Zr3Mn2Pt in P4/mmm by r²SCAN → elastic constant (C11) 120 GPa, elastic constant (C12) 97.9 GPa, elastic constant (C13) 75.5 GPa, elastic constant (C33) 101 GPa, elastic constant (C44) 44.4 GPa, elastic constant (C66) 39.0 GPa
UPuNiPt in F-43m by r²SCAN → states at Fermi level with spin-orbit coupling 1.41 per eV per atom
Tl4Dy3TmS8 in R-3m by r²SCAN+rVV10 → mean Bader basin volume (Tl) 29.1 Å³, mean Bader basin volume (Dy) 15.6 Å³, mean Bader basin volume (Tm) 14.5 Å³, mean Bader basin volume (S) 28.7 Å³
CaRhGa in Pnma by r²SCAN → mean Bader basin volume (Ca) 13.6 Å³, mean Bader basin volume (Rh) 25.3 Å³, mean Bader basin volume (Ga) 18.9 Å³